{"formula": "solid Ir(C6H10)(C5H5) (C6H10 has SMILES C=CCCC=C)", "case": "molecular crystal, space group Pc, 2 formula units per primitive cell, hypothetical packing copied from the Co analogue, an ordered model of a disordered crystal", "xc": "rev-vdW-DF2", "density [g/cm³]": 2.371, "lattice constant along the unique axis [Å]": 12.819}
{"formula": "yttrium and cerium co-doped monoclinic ZrO2 (P21/c) on 12.5% and 6.25% of cation sites respectively, with 3.12% of O sites vacant for charge compensation", "case": "stress-free, one quasi-random Zr26Y4Ce2O62 cell", "xc": "r2SCAN+rVV10", "density [g/cm³]": 5.721, "effective polar phonon frequency [cm-1]": 327}
{"formula": "vacancy-compensated Ga-doped Hf0.5Zr0.5O2 (monoclinic, P21/c) with 12.5% Ga on cation sites and 3.12% vacancies on O sites", "case": "clamped to the polar phase's (001) plane at +2% biaxial strain, in its own lowest orientation, one quasi-random Hf14Zr14Ga4O62 cell", "xc": "r2SCAN+rVV10", "density [g/cm³]": 7.601, "effective polar phonon frequency [cm-1]": 341}
{"formula": "amorphous Al2Ca", "case": "melt-quenched", "xc": "PBEsol", "remark": "a learned potential made the glass", "density [g/cm³]": 2.24, "volume change from the Fd-3m crystal with as many atoms (uncertain by 0.5 points or more) [%]": 11.4}
{"formula": "sulfur-substituted Zn0.67Mg0.33O in the wurtzite structure at an anion-site concentration of 2.08%", "case": "stress-free, one quasi-random Zn32Mg16O47S cell", "xc": "r2SCAN+rVV10", "density [g/cm³]": 4.772, "effective polar phonon frequency (perpendicular to c) [cm-1]": 438, "effective polar phonon frequency (along c) [cm-1]": 403}
{"formula": "solid In(C9H19N)(C3HF6O)3 (C9H19N has SMILES CC1(C)CCCC(C)(C)N1, C3HF6O has SMILES [O-]C(C(F)(F)F)C(F)(F)F)", "case": "molecular crystal, space group P21/c, 4 formula units per primitive cell", "xc": "rev-vdW-DF2", "density [g/cm³]": 1.901, "lattice constant along the unique axis [Å]": 11.305, "lowest optical phonon wavenumber at Γ [cm-1]": 15}
{"formula": "polar orthorhombic (Pca21) ZrO2 with Sc on 6.25% of the cation sites and compensating vacancies on 1.56% of the O sites", "case": "(111) film at +1% biaxial strain, one quasi-random Zr30Sc2O63 cell", "xc": "r2SCAN+rVV10", "density [g/cm³]": 5.807, "effective polar phonon frequency [cm-1]": 293}
{"formula": "polar orthorhombic (Pca21) ZrO2", "case": "(001) film at +3% biaxial strain", "xc": "r2SCAN+rVV10", "density [g/cm³]": 5.782, "effective polar phonon frequency [cm-1]": 275}